ωB97M-V//r2SCAN+rVV10 run on non-crystalline SiO2 with 4.1 surface OH groups per square nanometer, reaction O-[C3H9Si]* + TiI4 → O-TiI3* + [C3H9Si]I at a full inhibitor layer of (dimethylamino)trimethylsilane (bound by SiMe3(NMe2) + H* → SiC3H9* + C2H7N; 2.8 per nm²), 1.45 nm² cell (remark: not checked against measurements; one patch of a glass that a learned potential made; the slab has a lower form) finished: ΔE‡ relative to the separated reactants = 1.63 eV, energy barrier with respect to the adsorbed state = 2.18 eV, E(adsorbed products) − E(separated reactants) = 0.03 eV, reaction energy including product desorption, relative to the separated reactants = -0.26 eV
HSE06-D3(BJ)//r2SCAN+rVV10 run on amorphous MoO3 surface bearing 4.1 OH groups per square nanometer, a model of the native oxide on Mo metal, reaction MoCl5 → MoCl4* + Cl* at a full inhibitor layer of butylphosphonic acid (bound by BuPO3H2 + OH* → PC4H10O3* + H2O; 3.4 per nm²), 1.46 nm² cell (remark: not checked against measurements; a product has no bond to the surface, and might desorb; a surface atom is drawn up, over an unknown barrier; its electronic state is in doubt; may be too low, as electrons probably enter the slab's coarsely sampled conduction band; one patch of a glass that a learned potential made) finished: E(adsorbed products) − E(separated reactants) = -1.33 eV
r2SCAN+rVV10 run on clean Ru(0001), reaction Hf(NMe2)4 → C8H23HfN4* + H* (by C-H scission; Hf(NMe2)4 = tetrakis(dimethylamido)hafnium) at a full inhibitor layer of (diethylamino)trimethylsilane (bound by SiMe3(NEt2) → SiC7H18N* + ½ H2; 1.9 per nm²), less one molecule per cell,, 1.57 nm² cell (remark: not checked against measurements) finished: E(adsorbed products) − E(separated reactants) = -3.88 eV
transition-state theory on r2SCAN+rVV10 run on clean Cu(111), (1-ethyl-1,4-cyclohexadiene)(ethylbenzene)ruthenium adsorbed on a full inhibitor layer of acetylacetone (enol) (bound by Hacac → C5H7O2* + ½ H2; 2.7 per nm²), less one molecule per cell,, 1.48 nm² cell, gas at 10 Pa (remark: not checked against measurements; the inhibitors move aside, over an unknown barrier; with estimated vibrations) finished: log10 θeq of the intact molecule at 250 °C, neglecting reactions = -4.5
transition-state theory on rev-vdW-DF2//r2SCAN+rVV10 run on a-Si3N4 with 4.3 NH2/nm² and 4.3 NH/nm², tetrakis(dimethylamido)hafnium adsorbed on a full inhibitor layer of benzoic acid (bound by PhCOOH + NH2* → C7H5O2* + NH3; 4.3 per nm²), 1.16 nm² cell (remark: not checked against measurements; one patch of a glass that a learned potential made; the slab has a lower form; with estimated vibrations) finished: log10 of the rate coefficient for molecular desorption in s⁻¹ at 150 °C = 12.5
rev-vdW-DF2//r2SCAN+rVV10 run on amorphous TiO2 (4.1 OH/nm²) after the reaction Mo(C6H6)2 → Mo(C6H6)* + C6H6, reaction Mo(C6H6)* + H2 → Mo(H2)* + C6H6 (with the co-reactant's H-H bond parted), 1.46 nm² cell (remark: not checked against measurements; one patch of a glass that a learned potential made; the precursor's own reaction is doubtful) finished: reaction energy including product desorption, relative to the separated reactants = 1.33 eV
transition-state theory on r2SCAN+rVV10 run on (0001) surface of wurtzite CoO bearing 5.7 bridging OH groups per square nanometre, representing cobalt native oxide, reaction Mo(cht)(CO)3 → C10H7MoO3* + H* (by C-H scission, and then H2O leaves to the gas, taking the surface's OH with it; Mo(cht)(CO)3 = tricarbonyl(cycloheptatriene)molybdenum), 1.40 nm² cell, gas at 10 Pa (remark: this method missed its lab check on sticking probabilities; a lower path may exist; includes a rearrangement of the surface; the adsorbed molecule has a nearly broken bond) finished: activation energy for reaction out of the adsorbed state from the Arrhenius equation at 250 °C = 1.43 eV, log10 of the prefactor of the reaction from the adsorbed state in s⁻¹ at 250 °C = 12.3, log k (base 10, k in s⁻¹) for the surface reaction from the adsorbed state at 250 °C = -1.5
r2SCAN+rVV10 run on Mo(110), with half a layer of O in threefold hollows (2×1), MoO2Cl2 adsorbed on a full inhibitor layer of aniline (bound by aniline → C6H6N* + ½ H2; 3.9 per nm²), 1.82 nm² cell finished: shortest distance from the molecule's O to an inhibitor's H = 2.40 Å, height of the precursor Mo atom above the topmost heavy atom of the undisturbed layer = 1.3 Å, sum of the Bader net atomic charges over the adsorbed molecule = -0.24 e
rev-vdW-DF2//r2SCAN+rVV10 run on Ge(100) (2×1) reconstructed surface with every dimer atom capped by one H, reaction aniline → NHPh* + H* (by N-H scission), 1.28 nm² cell (remark: r2SCAN+rVV10 missed its lab check on barriers) finished: energy barrier with respect to the adsorbed state = 0.97 eV, ΔE‡ relative to the separated reactants = 0.61 eV
r2SCAN+rVV10 run on amorphous HfO2 surface with OH groups at a density of 6.7 nm⁻², following the adsorption step Ru(DMBD)(CO)3 → Ru(DMBD)(CO)2* + CO, reaction Ru(dmbd)(CO)2* + H2 → Ru(dmbd)(CO)2(H2) (which leaves the surface), 1.19 nm² cell (remark: one patch of a glass that a learned potential made; the precursor's own reaction is doubtful) finished: lower bound on the imaginary frequency along the reaction coordinate at the transition state = 46 cm-1, ZPE correction to the transition-state energy, relative to the separated reactants = 0.07 eV
r2SCAN+rVV10 run on hydrogen-passivated Si0.5Ge0.5(100)-(2×1) surface with a single H on every dimer atom, reaction Ge-H* + SiCl4 → Ge-SiCl3* + HCl, 1.22 nm² cell (remark: not checked against measurements; one random arrangement of the alloy; other bonds change too) finished: E(adsorbed products) − E(separated reactants) = 0.14 eV, reaction energy including product desorption, relative to the separated reactants = 0.31 eV, ΔE_des (gaseous product) = 0.17 eV
transition-state theory on HSE06-D3(BJ)//r2SCAN+rVV10 run on hydroxylated hexagonal La2O3(0001), with 10.0 OH per nm², reaction O-H* + Ru(EtCp)2 → O-Ru(EtCp)* + EtCpH (Ru(EtCp)2 = bis(ethylcyclopentadienyl)ruthenium), 1.20 nm² cell, gas at 10 Pa (remark: r2SCAN+rVV10 missed its lab check on sticking probabilities; the slab has a lower form; the surface has many forms, and lower ones may exist) finished: activation energy for reaction out of the adsorbed state from the Arrhenius equation at 250 °C = 2.44 eV, log k (base 10, k in s⁻¹) for the surface reaction from the adsorbed state at 250 °C = -11.2, log kb (base 10, backward reaction, s⁻¹) at 250 °C = 10.4, log10 of the reaction probability per surface collision at 250 °C = -18.0
transition-state theory on optB88-vdW//r2SCAN+rVV10 run on clean W(110), reaction Al(iBu)3 → Al(iBu)2* + iBu* (Al(iBu)3 = triisobutylaluminium) at a full inhibitor layer of aniline (bound by aniline → C6H6N* + ½ H2; 2.7 per nm²), less one molecule per cell,, 1.48 nm² cell, gas at 10 Pa (remark: not checked against measurements; from a constrained structure, not a true saddle; with estimated vibrations) finished: activation energy for reaction out of the adsorbed state from the Arrhenius equation at 250 °C = 0.72 eV, log k (base 10, k in s⁻¹) for the surface reaction from the adsorbed state at 250 °C = 4.8, log kb (base 10, backward reaction, s⁻¹) at 250 °C = 5.8, log10(forward TOF / s⁻¹) at 250 °C, without the back reaction = 4.1
transition-state theory on r2SCAN+rVV10 run on non-crystalline Ta2O5 with 4.7 surface OH groups per square nanometer, MoCl5 adsorbed on a full inhibitor layer of butanethiol (bound by BuSH + OH* → C4H9S* + H2O; 3.1 per nm²), less one molecule per cell,, 1.27 nm² cell, gas at 10 Pa (remark: not checked against measurements; one patch of a glass that a learned potential made; the slab has a lower form; with estimated vibrations) finished: log10 θeq of the intact molecule at 400 °C, neglecting reactions = -3.0
transition-state theory on r2SCAN+rVV10 run on pristine TiN(100), reaction [CH2O3S]H* + RuO4 → [CH2O3S]ORuO2(OH)* at a full inhibitor layer of methanesulfonic acid (bound by MeSO3H → CH3SO3* + ½ H2; 5.6 per nm²), 1.78 nm² cell, gas at 10 Pa (remark: not checked against measurements; an unconfirmed saddle; its electronic state is in doubt; the adsorbed precursor is ionized, so this holds only at about one per cell; with estimated vibrations) finished: activation energy for reaction out of the adsorbed state from the Arrhenius equation at 250 °C = 1.60 eV, log10 of the prefactor of the reaction from the adsorbed state in s⁻¹ at 250 °C = 10.8, log k (base 10, k in s⁻¹) for the surface reaction from the adsorbed state at 250 °C = -4.6
r2SCAN+rVV10 run on bare Pt(111), reaction Ru(acac)3 → C15H20O6Ru* + H* (by C-H scission; Ru(acac)3 = tris(acetylacetonato)ruthenium), 1.67 nm² cell (remark: this method missed its lab check on barriers; its electronic state is in doubt; the adsorbed molecule has a nearly broken bond) finished: energy barrier with respect to the adsorbed state = 1.32 eV